{"formula": "CaIrGaSi", "sg": "#160", "case": "with the lattice vectors of CaIrGaAl", "xc": "DFT-HSE06", "density of states within about 0.2 eV of the Fermi level [states/eV per atom]": 0.375, "mean Fermi velocity [10⁵ m/s]": 7.517}